When TiNbS4 (space group Cmmm) is calculated with PET-OMat-S (machine-learned potential), the VRH shear modulus G is 26.56 GPa, the Hill-averaged Young's modulus is 72.26 GPa, the ΔE relative to R-3m is -263.0 meV/atom, the VRH Poisson's ratio is 0.360, the longitudinal sound speed in the polycrystalline material is 5.755 km/s and the polycrystalline transverse sound velocity is 2.689 km/s.